Task: estimate the HSE result for the point defect Arᵢ in FeSi-type RuSi.
Answer: nearest-neighbor Ar-Ru distance (charge state +2) 2.15 Å, nearest-neighbor Ar-Ru distance (charge state +1) 2.16 Å and nearest-neighbor Ar-Ru distance (charge state 0) 2.16 Å